{"compound": "gas-phase DEA reaction GeHFCl2 + e⁻ → GeHFCl + Cl⁻", "method": "PBE0-D3(BJ)//ωB97X-D3(BJ)", "remark": "not checked against measurements", "thermochemical threshold energy at 0 K [eV]": 0.47}
{"compound": "gas-phase electron–SO3 collision process yielding the SO2⁺ fragment ion, a neutral O atom and 2 free electrons", "method": "CCSD(T)//ωB97X-D3(BJ)", "remark": "not checked against measurements", "thermochemical threshold energy at 0 K [eV]": 15.73}